| Formula | Symmetry | Case | Method | Remark | Result |
|---|---|---|---|---|---|
| InGa4P3As2 | R3m | ε = +3% along [0001], all other strain components zero | PBE | - | energy relative to the unstrained cell 8.412 meV/atom; uniaxial stress, positive in tension 3.855 GPa |
| Zr3S4 | Cmmm | +3% biaxial strain in (100), no Poisson relaxation | PBE | doubtful | energy relative to the unstrained cell 22.71 meV/atom |
| Li3AgCl3Br | I4mm | +1% uniaxial strain along [110] | PBE+D3 | - | energy relative to the unstrained cell 0.228 meV/atom; uniaxial stress, positive in tension 0.388 GPa |
| As2S3 | P-1 | -2.25% uniaxial strain along [100] | LDA | doubtful: it includes the strain energy of another functional's geometry | energy relative to the unstrained cell 1.118 meV/atom |
| Ni3Ag3Sn2 | Pmm2 | +1% biaxial strain in (010), no Poisson relaxation | SevenNet-0 (machine-learned potential) | - | energy relative to the unstrained cell 2.064 meV/atom; mean in-plane stress, positive in tension 1.962 GPa |
| Sn5SSe4 | R-3m | -1% isotropic strain within the (0001) plane | PET-OMAD-S (machine-learned potential) | - | energy relative to the unstrained cell 0.810 meV/atom; mean in-plane stress, positive in tension -0.499 GPa |
| L21 TiFe2Sn | - | -1% isotropic strain within the (001) plane | CHGNet 0.3.0 (machine-learned potential) | - | energy relative to the unstrained cell 0.943 meV/atom; mean in-plane stress, positive in tension -0.897 GPa |
| Cs2AgSbCl6 double perovskite | Fm-3m | +5.4% shear strain between [110] and [001] | PBE | - | energy relative to the unstrained cell 2.371 meV/atom; shear stress 0.444 GPa |
| WReO6 | Pmma | +2% uniaxial strain along [100] | PET-OMAD-S (machine-learned potential) | - | energy relative to the unstrained cell 3.733 meV/atom; uniaxial stress, positive in tension 4.503 GPa |
| MnFe3 | R-3m | -1% biaxial strain in the (11-20) plane | PBEsol | doubtful | energy relative to the unstrained cell 3.355 meV/atom |
| Lu2ScIn9 | P-3m1 | -2.4% isotropic strain within the (11-20) plane | PBE | doubtful | energy relative to the unstrained cell 8.838 meV/atom |
| cubic Laves phase YIr2 | - | +0.5% isotropic strain within the (001) plane | PET-MAD-S 1.6 (machine-learned potential) | - | energy relative to the unstrained cell 0.600 meV/atom; mean in-plane stress, positive in tension 1.079 GPa |
| Pt2CoNi2Al5 | C2/m | under uniaxial strain of +1.6% in the [010] direction | PET-OMat-S (machine-learned potential) | - | energy relative to the unstrained cell 1.416 meV/atom; uniaxial stress, positive in tension 2.121 GPa |
| Y2Ni2SiTe | R3m | -2% isotropic strain within the (0001) plane | PET-MAD-S 1.6 (machine-learned potential) | - | energy relative to the unstrained cell 6.943 meV/atom; mean in-plane stress, positive in tension -2.733 GPa |
| alpha-quartz GeO2 | P3_221 | -1% isotropic strain within the (10-10) plane | PET-OMat-S (machine-learned potential) | - | energy relative to the unstrained cell 0.731 meV/atom; mean in-plane stress, positive in tension -0.838 GPa |
| Fe3PtNi3 | R3m | +1.2% biaxial strain in the (0001) plane | PET-OMat-S (machine-learned potential) | - | energy relative to the unstrained cell 3.304 meV/atom; mean in-plane stress, positive in tension 3.542 GPa |
| BiSb3SeTe5 | Imm2 | +1.5% biaxial strain in (001), no Poisson relaxation | PET-OMAD-S (machine-learned potential) | - | energy relative to the unstrained cell 4.402 meV/atom; mean in-plane stress, positive in tension 1.515 GPa |
| BaSb2O6 | P-31m | +1.2% isotropic strain within the (0001) plane | r2SCAN | - | energy relative to the unstrained cell 3.792 meV/atom; mean in-plane stress, positive in tension 3.159 GPa |
| W2Rh2C | R-3m | -2.25% biaxial strain in the (0001) plane | PET-OMAD-S (machine-learned potential) | - | energy relative to the unstrained cell 23.12 meV/atom; mean in-plane stress, positive in tension -13.30 GPa |
| Si2CGe | P3m1 | under uniaxial strain of -2.4% in the [0001] direction | PET-OMat-S (machine-learned potential) | - | energy relative to the unstrained cell 5.964 meV/atom; uniaxial stress, positive in tension -4.757 GPa |
| TiO2 | P3_221 | +1.6% biaxial strain in (0001), no Poisson relaxation | LAK | - | energy relative to the unstrained cell 4.399 meV/atom; mean in-plane stress, positive in tension 2.583 GPa |
| SnGe3 | R3m | +0.5% isotropic strain within the (0001) plane | GFN1-xTB (tight binding) | - | energy relative to the unstrained cell 0.482 meV/atom; mean in-plane stress, positive in tension 0.584 GPa |
| AlCu | R-3m | +2.4% uniaxial strain along [0001], other dimensions held | PET-OMat-S (machine-learned potential) | - | energy relative to the unstrained cell 5.923 meV/atom; uniaxial stress, positive in tension 5.535 GPa |
| Mg2CdZnSe4 | P4/mmm | -2.25% isotropic strain within the (110) plane | r2SCAN | - | energy relative to the unstrained cell 9.603 meV/atom; mean in-plane stress, positive in tension -3.378 GPa |